DFT results

Task: estimate the r2SCAN+U+rVV10 result for the (013) surface of CoMoTeO6 [P21212] (ending in half a plane of O over half a plane of Te, O (out of CoO2), half a plane of O, Mo, O, O, half a plane of O, CoO (out of CoO2), half a plane of Te, CoO2, half a plane of O and Mo).
Answer: E_surf 0.6 J m⁻²